Simulation summary

HgZnS2 (P3m1, no. 156) by GLLB-SC -> mean electron effective mass 0.12 m_e
Al12P9SbAs2 (Cm, no. 8) by DFT (PBE) (remark: doubtful) -> mean electron effective mass 0.33 m_e
InGa2Al3As4P2 (P1) by DFT (r2SCAN) (remark: doubtful) -> mean electron effective mass 0.12 m_e
Ge2Sb4Se3Te5 (Cm), sheet, 1 layer by DFT (LDA) -> mean electron effective mass 0.11 m_e